Computed values

Crystal & Space group & Functional & DD-r²SCANH Eg(min. direct) − Eg(fundamental) [eV] \\
\hline
LiLa2SbO6 & P21/c & DD-r2SCANH with spin-orbit coupling & 0.26 \\